Computed values

According to r²SCAN+rVV10, TiP-type MoC has an enthalpy of formation of 0.04 eV/atom. In the lab, MoC (phase not stated) shows a formation enthalpy of -2 kcal/mol (298 K).

At the HSE06 level, LiNbO2 [P63/mmc] shows an enthalpy of formation of -2.49 eV/atom.

At the r²SCAN level, ScAl₅N₅ [P3m1, trigonal] shows an enthalpy of formation of -1.54 eV/atom.

According to r²SCAN, HfTaIr₆B₈ [P-6, hexagonal] has an enthalpy of formation of -0.45 eV/atom.

According to r²SCAN, Na2PtIn [F-43m] has an enthalpy of formation of -0.31 eV/atom.

At the HSE06 level, NbMoO₄ [P-42₁m, tetragonal] shows an enthalpy of formation of -2.31 eV/atom.

According to r²SCAN, Pb₄MgS₅ [I4/m, tetragonal] has an enthalpy of formation of -0.83 eV/atom.

At the r²SCAN+rVV10 level, Bi₂GeTeO₈ [P-1, triclinic] shows an enthalpy of formation of -1.46 eV/atom.

According to r²SCAN, TiV₂Pt [P4₂/mmc, tetragonal] has an enthalpy of formation of -0.56 eV/atom.

At the r²SCAN+rVV10 level, LuCuCdZnTe4 [R3m] shows an enthalpy of formation of -0.71 eV/atom.

At the r²SCAN level, ScBeSi [P4/nmm] shows an enthalpy of formation of -0.52 eV/atom.

According to r²SCAN, BaIr₄Ge₄ [I4/m, tetragonal] has an enthalpy of formation of -0.43 eV/atom.

At the r²SCAN level, KNbO₂F [P4/mmm, tetragonal] shows an enthalpy of formation of -2.76 eV/atom.

At the r²SCAN+rVV10 level, Tl4BaTe3 [P4/ncc] shows an enthalpy of formation of -0.78 eV/atom.

According to r²SCAN, Pb₆SnAs₇ [R-3, rhombohedral] has an enthalpy of formation of -0.01 eV/atom.

According to r²SCAN, NdPdSn [P-62m, hexagonal] has an enthalpy of formation of -0.97 eV/atom.

At the r²SCAN+rVV10 level, LiGaAs4 [P21/c] shows an enthalpy of formation of -0.27 eV/atom.

According to r²SCAN, Zr₃Re₃O [Fd-3m, cubic] has an enthalpy of formation of -1.08 eV/atom.

According to r²SCAN+rVV10, Cu₂SeS [P-4m2, tetragonal] has an enthalpy of formation of -0.23 eV/atom.

At the r²SCAN level, Mg₃Pt₂H₂ [I4/mmm, tetragonal] shows an enthalpy of formation of -0.53 eV/atom.

According to r²SCAN+rVV10, Bi2Sb [I4/mmm] has an enthalpy of formation of 0.04 eV/atom.

According to r²SCAN, ZnTcO₃ [R3c, rhombohedral] has an enthalpy of formation of -1.61 eV/atom.

At the r²SCAN level, Cs3KGe [I-43m] shows an enthalpy of formation of -0.08 eV/atom.

According to r²SCAN+rVV10, Mg₂HgSe₃ [Cc, monoclinic] has an enthalpy of formation of -1.03 eV/atom.